{"compound": "Sr2Mn3O8", "space_group": "#12", "method": "PET-OMat, Reuss's bound at 300 K (on a structure that the potential relaxed and DFT didn't)", "MLFF Reuss bound on the bulk modulus at room temperature [GPa]": 106}